Lu-Zn-Al compound LuZnAl in Imma, orthorhombic by HSE06 => calculated band gap 0.0 eV
Hf3 O8 Si1 in P-43m, cubic, using the Hf3GeO8 cell parameters by BLYP => calculated band gap 4.2 eV